sodium copper sulfide (NaCu4S4) (P-3m1)
functional: DFT (PBE)
density of states within about 0.4 eV of the Fermi level: 0.259 states/eV per atom

ordered In0.75Ga0.25Te (P-1)
functional: DFT (r2SCAN)
density of states within about 0.4 eV of the Fermi level: 0.404 states/eV per atom

TiSeTe (P-3m1), under +1% of biaxial strain in the (0001) plane (on the ordered crystal's own axes)
functional: optB88-vdW
density of states within about 0.4 eV of the Fermi level: 0.556 states/eV per atom

Si3CGe2 (P3m1)
functional: AM05
density of states within about 0.4 eV of the Fermi level: 0.136 states/eV per atom

WZrS2Te2 (P-6m2), Se_{Te}, site fraction 1/8
functional: r²SCAN+rVV10
density of states within about 0.4 eV of the Fermi level: 0.463 states/eV per atom

ordered Sn0.1Ge0.7Si0.2 (Cm), P_{Ge} (site 4 of 7), site fraction 1/21
functional: DFT (PBEsol)
density of states within about 0.4 eV of the Fermi level: 0.163 states/eV per atom

MnP-type PtSi, (010)-oriented surface, 3.6-Å-thick slab
functional: r²SCAN+SOC
remark: doubtful
density of states within about 0.4 eV of the Fermi level: 0.513 states/eV per atom

Ti-Co-Ga compound Ti2Co3Ga (P6_3/mmc)
functional: DFT (PBEsol)
density of states within about 0.4 eV of the Fermi level: 1.300 states/eV per atom

niobium cobalt silicide (Nb4CoSi) (P4/mcc)
functional: DFT (PBEsol)
density of states within about 0.4 eV of the Fermi level: 0.902 states/eV per atom

moncheite (PtTe2)
functional: r²SCAN+D3(BJ)-ATM+SOC
density of states within about 0.4 eV of the Fermi level: 0.390 states/eV per atom

hafnium cobalt germanide (Hf4Co7Ge6) (Im-3m), Ti_{Hf}, 25% Ti doping
functional: PBE+rVV10L
density of states within about 0.4 eV of the Fermi level: 0.513 states/eV per atom

Ru-Ir-Cu-Al compound Ru4IrCu3Al6 (Amm2), Ga_{Al} (site 3 of 6), 16.7% Ga doping
functional: optB88-vdW
density of states within about 0.4 eV of the Fermi level: 0.475 states/eV per atom

Na5C3N6 (Im-3m), neutral N vacancy, 28-atom cell
functional: DFT (r2SCAN)
remark: doubtful: the average over energy may be far from the value at the Fermi level itself, and can even change the other way
density of states within about 0.4 eV of the Fermi level: 0.212 states/eV per atom

Zn4ZrP2As2 (P4/mmm), Te substituting for As (4-fold site), 25% Te
functional: DFT (PBEsol)
density of states within about 0.4 eV of the Fermi level: 0.198 states/eV per atom

Mg-Cu compound MgCu2 (Fd-3m)
functional: DFT (r2SCAN)
density of states within about 0.4 eV of the Fermi level: 0.362 states/eV per atom

ordered Hf0.75Zr0.25N (Pm-3m)
functional: DFT (PBEsol)
density of states within about 0.4 eV of the Fermi level: 0.296 states/eV per atom

TaSiC2 (R3m)
functional: DFT (PBEsol)
density of states within about 0.4 eV of the Fermi level: 0.346 states/eV per atom

HfTaNbC3 (P3m1), Na substituting for Hf, 1 in 4
functional: DFT (PBE)
density of states within about 0.4 eV of the Fermi level: 0.267 states/eV per atom

Zr2CS MAX phase, Cl_{S}, site fraction 1/8
functional: revTPSS
density of states within about 0.4 eV of the Fermi level: 0.268 states/eV per atom

iron sulfide (FeS), Li_{Fe} in a sheet, 25% Li doping
functional: DFT (r2SCAN)
remark: doubtful
density of states within about 0.4 eV of the Fermi level: 0.292 states/eV per atom
spin polarisation near the Fermi level: -68.39 %
net spin moment of the cell: 2.883 μB
largest spin moment on one atom: 2.352 μB

rock-salt HfN (Fm-3m), C substituting for N, 1 in 16
functional: DFT (r2SCAN)
density of states within about 0.4 eV of the Fermi level: 0.281 states/eV per atom

ordered Hf0.5Zr0.5NbO4 (P422), neutral V_{Nb}, simulation box of 24 atoms
functional: DFT (PBE)
density of states within about 0.4 eV of the Fermi level: 0.250 states/eV per atom

Si2CGe (P3m1), neutral V_{Ge} (site 2 of 3), simulation box of 36 atoms
functional: AM05
density of states within about 0.4 eV of the Fermi level: 0.213 states/eV per atom

strontium titanium niobium oxide (Sr2TiNbO6) (I4/m), Y_{Sr}, 12.5% Y doping
functional: DFT (PBEsol)
density of states within about 0.4 eV of the Fermi level: 0.254 states/eV per atom

Co-Ir compound Co3Ir (P6_3/mmc), Pd_{Ir}, site fraction 1/6
functional: LAK
density of states within about 0.4 eV of the Fermi level: 0.721 states/eV per atom
spin polarisation near the Fermi level: -64.47 %
net spin moment of the cell: 40.11 μB
largest spin moment on one atom: 2.058 μB

cesium scandium chloride (CsScCl3) (Pm-3m)
functional: DFT (PBEsol)
density of states within about 0.4 eV of the Fermi level: 0.494 states/eV per atom
shear modulus (Hill average): 21.63 GPa
Young's modulus (Hill average): 54.87 GPa
elastic constant C11: 82.14 GPa
elastic constant C12: 18.24 GPa
elastic constant C44: 16.58 GPa

ordered Ga0.5Al0.5P0.5Sb0.5 (R3m), C_{P}, site fraction 1/7
functional: DFT (LDA)
density of states within about 0.4 eV of the Fermi level: 0.119 states/eV per atom

lacunar spinel GaNb4Se8, Te_{Se} (3-fold site), 12.5% Te doping
functional: DFT (PBE)
remark: doubtful
density of states within about 0.4 eV of the Fermi level: 0.490 states/eV per atom

MgCu2-type BaRh2, Sr_{Ba}, site fraction 1/8
functional: DFT (r2SCAN)
density of states within about 0.4 eV of the Fermi level: 1.060 states/eV per atom

Ti2AlC MAX phase
functional: DFT (PBE)
density of states within about 0.4 eV of the Fermi level: 0.404 states/eV per atom

Si3C (R-3m), P_{C}, site fraction 1/8
functional: DFT (PBEsol)
density of states within about 0.4 eV of the Fermi level: 0.205 states/eV per atom

titanium nitride (TiN), W_{Ti}, site fraction 1/16
functional: DFT (PBE)
density of states within about 0.4 eV of the Fermi level: 0.422 states/eV per atom